Calculated properties

Compound; Space group; System; Theory; Ionization potential [eV]; measured
GaS (gallium(II) sulfide); R-3m; two-dimensional structure, 1 layer; PBE+D3(BJ); 6.22; GaS (P63/mmc): ionisation energy 6.5 eV